magnesium boron nitride in P4/mmm, (110) surface plane, 8.7 Å film
functional: HISS
computed smallest direct gap: 2.535 eV

Ti3S in Cmcm
functional: PET-MAD-S 1.6 (machine-learned potential)
shear modulus (Hill average): 65.32 GPa
Young's modulus (Hill average): 169.5 GPa
Poisson's ratio (Hill average): 0.297
longitudinal speed of sound in a polycrystal: 6.841 km/s
transverse speed of sound in a polycrystal: 3.674 km/s
elastic Debye temperature: 494.5 K

LaMgPdSi2 in I-4m2, neutral H at an interstitial site (H_i), 25-atom cell, from the pure elements
functional: AM05
remark: doubtful: it includes the strain energy of another functional's geometry
defect formation energy: 0.26 eV

Al5Co4Ti in P4/mmm, Ga on the Co site (GaCo) (site 2 of 2), 1 in 16
functional: r2SCAN
lattice constant a: 2.821 Å
mean distance from the doped site to its 8 nearest neighbours: 2.553 Å
change in volume per atom: 1.497 %

HgPb2Se4Sn in P2/m
functional: r2SCAN
density of states within about 0.4 eV of the Fermi level: 0.171 states/eV per atom

InLa3MnS7 in P63
functional: r²SCAN+rVV10
remark: not the ground state
hole mass (harmonic mean over directions): 2.730 m_e
largest spin moment on one atom: 4.405 μB

BaGePd3 in Imma, Ag on the Pd site (AgPd) (site 2 of 2), 1 in 18
functional: PBEsol
density of states within about 0.4 eV of the Fermi level: 0.422 states/eV per atom

Rh3In in I4/mmm, Ni substituting for Rh (site 2 of 2), 16.7% Ni
functional: r2SCAN
lattice constant a: 3.921 Å
lattice constant c: 7.688 Å
mean distance from the doped site to its 12 nearest neighbours: 2.748 Å
change in volume per atom: -1.939 %

AlB2-type tantalum diboride, Hf on the Ta site (HfTa), 1 in 8
functional: PBEsol
density of states within about 0.4 eV of the Fermi level: 0.300 states/eV per atom

CaPd7Ta8 in Amm2, far pair
functional: HSE06
remark: doubtful: it includes the strain energy of another functional's geometry
interaction energy of the pair (negative for attraction): -0.720 eV

AsCsH in C2/m, Sb on the As site (SbAs), 1 in 12
functional: r2SCAN
computed widest gap near the Fermi level: 0.878 eV
computed gap between filled and empty levels: 0.878 eV

TiNbAl2 in P4/mmm
functional: AM05
density of states within about 0.4 eV of the Fermi level: 0.630 states/eV per atom

Pt3Ti5 in Cmmm
functional: EAM (force field)
shear modulus (Hill average): 30.89 GPa
Young's modulus (Hill average): 86.13 GPa
highest zone-centre vibration of the computed cell: 294.3 cm⁻¹
Poisson's ratio (Hill average): 0.394
longitudinal speed of sound in a polycrystal: 4.127 km/s
transverse speed of sound in a polycrystal: 1.724 km/s

C2Ga2TaV3 in P3m1
functional: PET-OMat-S (machine-learned potential)
energy of formation: -0.53 eV per atom

Mg2AuAg in Fm-3m, Cd substituting for Au, 1 in 16
functional: LDA
density of states within about 0.4 eV of the Fermi level: 0.286 states/eV per atom

In2MoO8Te in Cmmm
functional: r2SCAN
volume: 12.3 Å³ per atom